DFT results

- InSc2N3 (C2/m): PBE formation energy from the elements -1.2 eV atom⁻¹